First-principles data

DFT-PBEsol gives substitutional In on the Si site in beta-trisilicon tetranitride (defect charge of -1) (remark: its small supercell probably lowers the symmetry) a distance from In to N (the 3 nearest N) of 2.02 Å, a stretching force constant between In and N (the 3 nearest N) of 14.3 eV/Å², a distance from In to N (the 4th nearest N) of 2.04 Å and a stretching force constant between In and N (the 4th nearest N) of 12.9 eV/Å².